IrNiCuAl (F-43m), (110) surface, 4.1 Å film / PET-OMat-S (machine-learned potential) / surface energy 1.82 J/m2
ordered Hf<sub>0.5</sub>Ti<sub>0.5</sub>As<sub>0.5</sub>P<sub>0.5</sub> (P6<sub>3</sub>mc), neutral As-site vacancy (V<sub>As</sub>), periodic cell with 32 atoms / HLE17 / density of states within about 0.4 eV of the Fermi level 0.541 states/eV per atom
BaSr<sub>2</sub>Fe<sub>2</sub>O<sub>6</sub> (I4/mmm) / DFT (PBEsol) (remark: not the ground state) / bulk modulus 95 GPa
BeP<sub>2</sub> (C2/c), Cl atom occupying a P lattice site (Cl<sub>P</sub>) (site 1 of 5), 1-in-48 replacement / hybrid DFT (HSE06) (remark: doubtful: a hybrid seldom loses a moment, so this one has probably kept a false state from its start) / theoretical widest gap near the Fermi level 0.874 eV / theoretical gap between filled and empty levels 0.874 eV / net spin moment of the cell 0.000 μB / largest spin moment on one atom 0.000 μB
ScGeBiTe<sub>4</sub> (R3m) / rev-vdW-DF2 / hole mass (harmonic mean over directions) 0.238 m_e
RuIr<sub>2</sub>Cu<sub>2</sub>Al<sub>4</sub> (C2), Fe atom occupying a Ru lattice site (Fe<sub>Ru</sub>), 1-in-4 replacement / hybrid DFT (HSE06) / density of states within about 0.4 eV of the Fermi level 0.406 states/eV per atom / spin polarisation near the Fermi level -7.45 % / net spin moment of the cell 5.145 μB / largest spin moment on one atom 3.118 μB
rutile GeO<sub>2</sub> (P4<sub>2</sub>/mnm), Pb atom occupying a Ge lattice site (Pb<sub>Ge</sub>), x_Pb = 25% / hybrid DFT (HSE06) / lattice constant a 4.563 Å / lattice constant c 2.992 Å / mean distance from the doped site to its 6 nearest neighbours 2.090 Å / change in volume per atom 11.97 %
Ti<sub>2</sub>TaSn (P4<sub>2</sub>/mmc), neutral Ta antisite on the Sn site (Ta<sub>Sn</sub>), 32-atom supercell, referenced to the pure elements / r²SCAN+SOC / defect formation energy 0.29 eV